Computed values

At the r2SCAN level, interstitial H in Sc3Pt7Si4 (C2/m) shows a binding energy of an extra hydrogen atom to the host lattice of -0.30 eV, a volume occupied by a single inserted H atom of 3.3 Å3 and a change in the cell's net magnetic moment due to a single hydrogen interstitial of 0.00 Bohr magnetons.

According to r2SCAN, H at an interstitial site in Ga₃Cu₂Th (P6/mmm) has a binding energy of an extra hydrogen atom to the host lattice of -0.17 eV, a volume occupied by a single inserted H atom of 4.1 Å3 and a change in the cell's net magnetic moment due to a single hydrogen interstitial of 0.00 Bohr magnetons.

At the r2SCAN level, H at an interstitial site in C15 Ni₂Pr (remark: 4f moments left out) shows a binding energy of an extra hydrogen atom to the host lattice of 0.29 eV, a volume occupied by a single inserted H atom of 4.7 Å3 and a change in the cell's net magnetic moment due to a single hydrogen interstitial of 0.00 Bohr magnetons.

According to r2SCAN, H at an interstitial site in GaZr₂C MAX phase has a binding energy of an extra hydrogen atom to the host lattice of 0.30 eV, a volume occupied by a single inserted H atom of -1.3 Å3 and a change in the cell's net magnetic moment due to a single hydrogen interstitial of 0.00 Bohr magnetons.

According to r2SCAN, H at an interstitial site in RhSc₃O (Cmcm) has a binding energy of an extra hydrogen atom to the host lattice of 0.89 eV, a volume occupied by a single inserted H atom of 1.5 Å3 and a change in the cell's net magnetic moment due to a single hydrogen interstitial of 0.00 Bohr magnetons.

According to r2SCAN, H at an interstitial site in Ti₅Si (R32) has a binding energy of an extra hydrogen atom to the host lattice of 0.45 eV, a volume occupied by a single inserted H atom of 3.5 Å3 and a change in the cell's net magnetic moment due to a single hydrogen interstitial of 0.36 Bohr magnetons.

According to r2SCAN, H at an interstitial site in Fe₄MnSi₃ (Amm2) has a binding energy of an extra hydrogen atom to the host lattice of 0.11 eV, a volume occupied by a single inserted H atom of -0.2 Å3, a change in the cell's net magnetic moment due to a single hydrogen interstitial of -0.67 Bohr magnetons and a net moment loss −ΔM on addition of one H atom of 0.67 Bohr magnetons.

According to r2SCAN, interstitial H in MgIn2SnAs4 (I-42m) has a binding energy of an extra hydrogen atom to the host lattice of -1.49 eV and a volume occupied by a single inserted H atom of 21.7 Å3.

At the r2SCAN level, H at an interstitial site in columbite-type magnesium metavanadate (Pbcn) shows a binding energy of an extra hydrogen atom to the host lattice of 0.41 eV, a volume occupied by a single inserted H atom of 3.9 Å3 and a change in the cell's net magnetic moment due to a single hydrogen interstitial of 1 Bohr magnetons.

According to r2SCAN, H at an interstitial site in ZrHf₃N (Cm) has a binding energy of an extra hydrogen atom to the host lattice of 0.86 eV, a volume occupied by a single inserted H atom of 1.5 Å3 and a change in the cell's net magnetic moment due to a single hydrogen interstitial of 0.00 Bohr magnetons.

According to r2SCAN, interstitial H in PrNi (Cmcm) (remark: 4f moments left out) has a binding energy of an extra hydrogen atom to the host lattice of 0.58 eV, a volume occupied by a single inserted H atom of 7.9 Å3 and a change in the cell's net magnetic moment due to a single hydrogen interstitial of 0.00 Bohr magnetons.

According to PBEsol, H at an interstitial site in YSi₃ (I4/mmm) has a binding energy of an extra hydrogen atom to the host lattice of -0.46 eV, a volume occupied by a single inserted H atom of 4.7 Å3 and a change in the cell's net magnetic moment due to a single hydrogen interstitial of 0.00 Bohr magnetons.

At the LDA level, H at an interstitial site in InZr₂N MAX phase shows a binding energy of an extra hydrogen atom to the host lattice of 0.18 eV, a volume occupied by a single inserted H atom of 1.2 Å3 and a change in the cell's net magnetic moment due to a single hydrogen interstitial of 0.00 Bohr magnetons.

At the r2SCAN level, H at an interstitial site in Hf₃MgN (Cmcm) shows a binding energy of an extra hydrogen atom to the host lattice of 0.83 eV, a volume occupied by a single inserted H atom of 1.4 Å3 and a change in the cell's net magnetic moment due to a single hydrogen interstitial of 0.00 Bohr magnetons.

At the r2SCAN level, H at an interstitial site in Hf₆C₅ (C2/m) shows a binding energy of an extra hydrogen atom to the host lattice of 0.73 eV, a volume occupied by a single inserted H atom of -0.1 Å3 and a change in the cell's net magnetic moment due to a single hydrogen interstitial of 0.00 Bohr magnetons.

At the r2SCAN level, interstitial H in Zr3Ni6Al2 (Im-3m) shows a binding energy of an extra hydrogen atom to the host lattice of 0.82 eV, a volume occupied by a single inserted H atom of -0.4 Å3 and a change in the cell's net magnetic moment due to a single hydrogen interstitial of 0.00 Bohr magnetons.

According to r2SCAN, interstitial H in Hf3Ir (I-42m) has a binding energy of an extra hydrogen atom to the host lattice of 0.86 eV, a volume occupied by a single inserted H atom of 2.4 Å3 and a change in the cell's net magnetic moment due to a single hydrogen interstitial of 0.22 Bohr magnetons.

At the r2SCAN+rVV10 level, H at an interstitial site in Bi₈Pd₄Ca₃ (Pbam) shows a binding energy of an extra hydrogen atom to the host lattice of -0.31 eV, a volume occupied by a single inserted H atom of 6.6 Å3 and a change in the cell's net magnetic moment due to a single hydrogen interstitial of 0.00 Bohr magnetons.

At the r2SCAN level, H at an interstitial site in In₅Ni₂Sc₄ (Pbam) shows a binding energy of an extra hydrogen atom to the host lattice of 0.74 eV, a volume occupied by a single inserted H atom of 2.3 Å3 and a change in the cell's net magnetic moment due to a single hydrogen interstitial of 0.00 Bohr magnetons.

According to r2SCAN, interstitial H in ScMg11Zn (C2/m) has a binding energy of an extra hydrogen atom to the host lattice of 0.18 eV, a volume occupied by a single inserted H atom of 1.1 Å3 and a change in the cell's net magnetic moment due to a single hydrogen interstitial of 0.00 Bohr magnetons.

At the r2SCAN level, H at an interstitial site in Hg₂Mg₅Ba (Immm) (remark: in a cell of 16 atoms) shows a binding energy of an extra hydrogen atom to the host lattice of 0.41 eV and a volume occupied by a single inserted H atom of 0.8 Å3.

At the PBEsol level, H at an interstitial site in Ti₂SiC MAX phase shows a binding energy of an extra hydrogen atom to the host lattice of -0.21 eV, a volume occupied by a single inserted H atom of 0.8 Å3 and a change in the cell's net magnetic moment due to a single hydrogen interstitial of 0.00 Bohr magnetons.

According to r2SCAN, H at an interstitial site in bixbyite indium oxide (remark: may include the filling of a band) has a binding energy of an extra hydrogen atom to the host lattice of -0.40 eV.

According to r2SCAN, H at an interstitial site in Nb₁₄Ba₄O₂₃ (Cmmm) has a binding energy of an extra hydrogen atom to the host lattice of 0.49 eV, a volume occupied by a single inserted H atom of 2.1 Å3 and a change in the cell's net magnetic moment due to a single hydrogen interstitial of 1.02 Bohr magnetons.